When iron at an interstitial site (Feᵢ) in β-strontium aluminate (P6₃) is calculated with DFT (r2SCAN), the binding energy for single-Fe insertion is -4.41 eV, the partial atomic volume of a single added Fe atom is 4.9 Å³ and the change in total cell magnetisation on addition of one iron atom is 2 μ_B.
When iron at an interstitial site (Feᵢ) in magnesium sesquicarbide (C2/m) is calculated with DFT (r2SCAN), the binding energy for single-Fe insertion is -3.80 eV, the partial atomic volume of a single added Fe atom is 20.5 Å³ and the change in total cell magnetisation on addition of one iron atom is 0.00 μ_B.
We ran DFT (r2SCAN) on iron at an interstitial site (Feᵢ) in wurtzite indium nitride (P6₃mc) and found that its binding energy for single-Fe insertion is -3.24 eV, its partial atomic volume of a single added Fe atom is 17.6 Å³ and its change in total cell magnetisation on addition of one iron atom is 3.03 μ_B.
We ran r2SCAN+rVV10 on iron at an interstitial site (Feᵢ) in ordered Mg₀.₂₅Cd₀.₇₅Te (P4̄3m) and found that its binding energy for single-Fe insertion is -3.29 eV, its partial atomic volume of a single added Fe atom is 19.9 Å³ and its change in total cell magnetisation on addition of one iron atom is 2.59 μ_B.
When iron at an interstitial site (Feᵢ) in scandium carbodiimide (R3̄c) is calculated with DFT (r2SCAN), the binding energy for single-Fe insertion is -3.14 eV, the partial atomic volume of a single added Fe atom is -16.7 Å³ and the change in total cell magnetisation on addition of one iron atom is 2 μ_B.
When iron at an interstitial site (Feᵢ) in Zr₂Hf₅N₂ (C2/m) is calculated with DFT (r2SCAN), the binding energy for single-Fe insertion is -1.11 eV, the partial atomic volume of a single added Fe atom is 15.0 Å³ and the change in total cell magnetisation on addition of one iron atom is 0.00 μ_B.
We ran DFT (r2SCAN) on iron at an interstitial site (Feᵢ) in Zr₂GeN (P6₃/mmc) (remark: with the framework broken) and found that its binding energy for single-Fe insertion is -0.74 eV.
When iron at an interstitial site (Feᵢ) in calcium orthostannate (Pbam) is calculated with DFT (r2SCAN) (remark: with the framework broken), the binding energy for single-Fe insertion is -3.44 eV.
When iron at an interstitial site (Feᵢ) in Tb₅TlTe₄ (I4/m) is calculated with r2SCAN+rVV10 (remark: 4f moments left out), the binding energy for single-Fe insertion is -1.80 eV, the partial atomic volume of a single added Fe atom is 10.9 Å³ and the change in total cell magnetisation on addition of one iron atom is 1.77 μ_B.
We ran r2SCAN+rVV10 on iron at an interstitial site (Feᵢ) in Mg₃Te₂Se (Cc) and found that its binding energy for single-Fe insertion is -3.30 eV, its partial atomic volume of a single added Fe atom is 2.2 Å³ and its change in total cell magnetisation on addition of one iron atom is 2 μ_B.
We ran DFT-PBEsol on interstitial Fe in Zr5CN4 (R-3m) and found that its binding energy for single-Fe insertion is -5.03 eV, its partial atomic volume of a single added Fe atom is 14.8 Å³ and its change in total cell magnetisation on addition of one iron atom is 0.00 μ_B.
When iron at an interstitial site (Feᵢ) in Mo₅C₂ (C2/c) is calculated with DFT (r2SCAN), the binding energy for single-Fe insertion is -3.15 eV, the partial atomic volume of a single added Fe atom is 12.3 Å³ and the change in total cell magnetisation on addition of one iron atom is 0.93 μ_B.